[ωB97X-D3(BJ)] protonolysis reaction TaH(CH3O)4(g) + H2(g) → TaH2(CH3O)3(g) + CH3OH(g): reaction entropy at 298 K and 1 bar = 53.7 J/(mol K), zero-point contribution to the reaction enthalpy = 17.2 kJ/mol
[RPBE//rev-vdW-DF2] step HCOOH* → HCO* + OH* on the (10-15) surface of ruthenium precovered with 1.8 PhEt per nm², 1.69 nm² cell, PhEt: ethylbenzene (remark: any barrier to entering the layer is left out): energy of the transition state relative to the gas-phase reactant = 0.23 eV
[LDA on r2SCAN+rVV10 geometries] a shorted capacitor of polar (Pca21) ZrO2 (001) between IrAl(110) electrodes, 8 cation planes thick, CsCl-type IrAl strained to fit the film, abrupt single-domain model, polarization counted from cubic fluorite, polarized from bottom to top, with one O moved from the film's outermost layer into the electrode at the bottom interface, one per 80 Å², neutral cell (remark: the same calculation in r2SCAN+rVV10 missed its lab check; an electrode reconstructed): energy to move that O into the electrode = 2.14 eV
[HISS] hexagonal GaN, V_N–Al_Ga center, total magnetic moment 1 μB for q = +2 and 0 μB for q = +1 (remark: one charge is never the lowest (negative U); the pair isn't bound at some charges; such values missed their lab check): relaxation energy (charge +2, from the geometry of charge +1) = 0.97 eV, Huang Rhys factor (charge +2, from the geometry of charge +1) = 36, effective phonon energy (charge +2, along the +2/+1 configuration coordinate) = 24 meV, relaxation energy (charge +1, from the geometry of charge +2) = 1.05 eV, Huang Rhys factor (charge +1, from the geometry of charge +2) = 35, effective phonon energy (charge +1, along the +2/+1 configuration coordinate) = 27 meV
[r2SCAN+rVV10 on rev-vdW-DF2 geometries] OH-terminated α-Al2O3(0001) with a bridging OH density of 15.3 nm⁻², ordered monolayer of the silanetriol C11H27NO3Si (O-H* + R-Si(OH)3 → O-Si(OH)2R* + H2O, R = 11-aminoundecyl), 3.41 molecules/nm², 2 per cell (remark: not checked against measurements; the silanes aren't cross-linked): reaction energy per molecule (from the uncoated surface and the gas, negative if favourable) = -1.33 eV
[r²SCAN] amorphous In-Ga oxide (In:Ga = 1:1), O atom (bonded to 2 In and 2 Ga; 2.88 Å from the defect) at interstitial H (charge -1; as H on metal; nearest metals Ga at 1.6 Å, In at 2.0 Å, Ga at 2.7 Å, In at 2.7 Å and Ga at 3.3 Å) (remark: not checked against measurements; a learned potential made the glass; usually not the lowest form at this charge; without the cell's charged background, about 0.2 eV higher per unit of positive charge; with the core hole its sign may differ): initial-state O 1s binding-energy shift (relative to its element's mean in the defect-free film) = 0.64 eV, initial-state O 1s binding-energy shift (relative to the same atom without the defect) = -0.02 eV
[PW6B95-D3(BJ)//ωB97X-D3(BJ)] protonolysis reaction W(OH)Cl5(g) + H2O(g) → W(OH)2Cl4(g) + HCl(g) (remark: the same calculation in ωB97M-V missed its lab check on activation energies): activation enthalpy at 298 K (from separated reactants, singlet path) = 66.5 kJ/mol
[r2SCAN molecular dynamics] SiO2(101) (α-cristobalite) with single silanols at 4.9 nm⁻², one impact of a neutral 25 eV Ar atom, incident along the normal, aimed at a point 0.1 Å from the highest Si atom, on a line that passes 0.87 Å from O at the top and 1.68 Å from H 0.1 Å above the top, slab at 0 K (remark: the total energy wasn't well conserved; one trajectory, not a mean): kinetic energy of the atoms that stay (at the run's end, after 315 fs) = 5.27 eV, gain in potential energy (at the run's end, after 315 fs) = 4.46 eV, energy carried off by the damping that stands for the surrounding solid (at the run's end, after 315 fs) = 13.80 eV
[PBEsol + harmonic transition-state theory on rescaled r2SCAN geometries and vibrations] HfN (No. 225), interstitial Cl (Cl_i) diffusion, resting configuration: Cl substitutes for N and expels it, in Cl2 gas at 1 bar, ideal dilute solution without compound formation (remark: not checked against measurements; the small cell strains the interstitial, raising its energy; the small cell strains the saddle, raising its energy): log10 of the permeability in atoms/(m s) (100 °C) = -110.4, log10 of the permeability in atoms/(m s) (400 °C) = -53.5, log10 of the permeability in atoms/(m s) (800 °C) = -27.0
[HSE06 (relaxed in HSE06) + transition-state theory with r2SCAN prefactors] H interstitial in 1:1:1 (In:Sn:Zn) amorphous In-Sn-Zn oxide, 150-atom supercell, sample 1 (remark: a learned potential made the glass; the activation energy is too high, to judge by measurements on In-Ga-Zn oxides): log10 of the defect's diffusivity in cm²/s (charge +1, at 100 °C) = -21.3, log10 of the defect's diffusivity in cm²/s (charge +1, at 200 °C) = -17.1, log10 of the defect's diffusivity in cm²/s (charge +1, at 300 °C) = -14.4, log10 of the defect's diffusivity in cm²/s (charge +1, at 400 °C) = -12.6
[HSE06] InAl3As4 (P-43m), C on Al's site, an ordered alloy (remark: this method missed its lab check): transition level above valence band (+1/0) = 1.38 eV, transition level below conduction band (+1/0) = 0.77 eV, transition level above valence band (0/-1) = 1.68 eV, transition level below conduction band (0/-1) = 0.47 eV
[HSE06 on r2SCAN geometries] amorphous gallium zinc oxide with an atomic Ga:Zn ratio of 1:2, Ga atom (bonded to 4 O; 3.01 Å from the defect) at interstitial H (charge +1; as a hydroxyl; nearest metals Ga at 2.5 Å, Zn at 2.5 Å, Zn at 2.8 Å, Ga at 3.0 Å and Zn at 3.3 Å) (remark: such values missed their lab check; a learned potential made the glass; includes a lasting rearrangement of the glass): quadrupole coupling C_Q of ⁷¹Ga = -8.8 MHz
[PBE0-D3(BJ)//ωB97X-D3(BJ)] initial complex formed between Rh(CH2CHCH2)(CO)2 and PH3 in the gas phase before protolytic cleavage to Rh(PH2)(CO)2 and CH3CHCH2, in the singlet electronic state (remark: not checked against measurements): enthalpy at 298 K relative to the separated reactants = -46.7 kJ/mol
[ωB97M-V without VV10//ωB97X-D3(BJ)] gaseous W(CO)5(NMe3), name: pentacarbonyl(trimethylamine)tungsten: dipole moment = 6.58 D
[r²SCAN] zinc-blende CSi, Cu_C defect, net charge: +2, unpaired electrons: 1 (remark: rough, as its electronic state depends on the k-points): displacement of Cu from the lattice site = 0.18 Å
[HSE06 ΔSCF on r2SCAN+rVV10 geometries] amorphous Si3N4 slab terminated by NH2 (4.3 nm⁻²) and NH (4.3 nm⁻²), O atom (in C11H20O2; bonded to C, and to Si of the surface; accepting an H bond from O) of reacted 2,2,6,6-tetramethyl-3,5-heptanedione (enol) (inserted into a surface Si-N bond), at a coverage of 0.43/nm² (remark: its lab check passed, but had no case like this; one small patch, and a learned potential made the glass; the surface is metastable, as it has a lower form; other products may be lower): core-level O 1s binding energy (from the vacuum level of the adsorbate-free surface, calibrated to one measured line) = 535.62 eV
[ωB97X-D3(BJ)] product complex of the gas-phase reaction MoH2Cp2 + Si(OH)3(Si(OH)3) → MoH(Si(OH)3)Cp2 + SiH(OH)3, singlet; second reactant: a molecular model of an oxygen vacancy, which is an Si-Si bond; surface modeled: silica: Mo-H distance (bond that the reaction breaks) = 3.98 Å, Mo-H Mayer bond order (bond that the reaction breaks) = 0.00, Si-Si distance (bond that the reaction breaks) = 4.20 Å, Si-Si Mayer bond order (bond that the reaction breaks) = 0.00, Mo-Si distance (bond that the reaction forms) = 2.46 Å, Mo-Si Mayer bond order (bond that the reaction forms) = 0.92
[r²SCAN] amorphous In-Ga-Zn-O (In:Ga:Zn = 1:1:2), Zn atom (bonded to 5 O; 2.92 Å from the defect) at interstitial H (charge +1; as a hydroxyl; nearest metals Zn at 2.4 Å, In at 2.6 Å, In at 2.7 Å, Zn at 2.9 Å and Zn at 3.0 Å) (remark: not checked against measurements; a learned potential made the glass; without the cell's charged background, about 0.2 eV higher per unit of positive charge; with the core hole its sign may differ): initial-state Zn 1s binding-energy shift (relative to its element's mean in the defect-free film) = 0.25 eV, initial-state Zn 1s binding-energy shift (relative to the same atom without the defect) = 0.11 eV
[detailed balance with unit sticking on rev-vdW-DF2] Ir(C2H4)2Cp adsorbed on Si-terminated IrSi(011) (axes b < a < c) (remark: this method missed its lab check on binding energies): log10 of the desorption rate constant in s⁻¹ (200 °C) = 1.2, log10 of the desorption rate constant in s⁻¹ (300 °C) = 4.5, log10 of the desorption rate constant in s⁻¹ (400 °C) = 6.7
[r2SCAN+rVV10] free-standing monolayer 1H-MoSe2 with O in place of one Se of the upper face, in a periodic sheet of 81 atoms: net spin moment = 0.00 μB, radius of the widest straight channel through the sheet (to the nuclei) = 1.84 Å, largest displacement of an atom as the defect relaxes = 0.25 Å
[LDA] polar orthorhombic (Pca21) HfO2 with Er on 6.25% of the cation sites and compensating vacancies on 1.56% of the O sites, (111) film at -2% biaxial strain, one quasi-random Hf30Er2O63 cell, uniform polarization reversal with the polar and spacer layers swapping roles (remark: not checked against measurements): switching barrier = 54.7 meV per formula unit, energy of the reversed state relative to the start, with the dopants left in place = 18.4 meV per formula unit, spontaneous polarization (half the charge switched along c) = 56.0 μC/cm²
[r²SCAN] interstitial hydrogen in amorphous indium–gallium–tin–zinc oxide, In:Ga:Sn:Zn = 2:1:1:2, average of all samples (remark: a learned potential made the glass; the activation energy is too high, to judge by measurements on In-Ga-Zn oxides): long-range migration barrier from the deepest site (charge +1) = 1.30 eV
[PBEsol on r2SCAN+rVV10 geometries] shorted capacitor of tetragonal (P42/nmc) ZrO2 (100) between O-ended RuO2(100) electrodes, 8 cation planes thick, clamped to the polar phase's lattice, pseudocubic indices, fourfold axis in the plane along the polar phase's long axis, rutile RuO2 strained to fit the film, single domain (remark: the same calculation in HSE06 missed its lab check; an electrode reconstructed; an interface reacted; sensitive to spin): electron barrier (mean of both interfaces) = 2.25 eV, hole barrier (mean of both interfaces) = 1.76 eV
[r²SCAN] amorphous In-Ga-Zn-O (In:Ga:Zn = 3:2:1), O atom (bonded to 1 Ga and 2 Zn; 3.37 Å from the defect) at an O vacancy (charge +2; the missing O was bonded to 2 In, 1 Ga and 1 Zn; nearest metals In at 2.4 Å, In at 2.5 Å, Ga at 2.6 Å, Zn at 2.9 Å and Zn at 3.0 Å) (remark: such values missed their lab check; a learned potential made the glass): quadrupole coupling C_Q of ¹⁷O = 5.13 MHz, field-gradient asymmetry η = 0.50